Calculations on a near-interface Si_C defect in SiO2/4H-SiC(1-100) (4H-SiC side of interface 2, depth 5.6 Å, site with 4 Si neighbors) with r2SCAN (remark: one site in one model; one charge is only metastable; the same calculation in HSE06 missed its lab check) yield a thermodynamic transition level ε(+2/+1) relative to the 4H-SiC valence band maximum of -0.25 eV.

Calculations on interstitial H near the interface of Al2O3 on 4H-SiC(0001) (2.5 Å into the 4H-SiC from interface 2, the C face, (000-1), of 4H-SiC against Al2O3, bonded to 1 C + 1 Si at charge +1, bonded to 1 C at charge -1) with r2SCAN (remark: one site in one model; the same calculation in HSE06 missed its lab check) yield a thermodynamic transition level ε(+1/-1) relative to the 4H-SiC valence band maximum of 1.52 eV.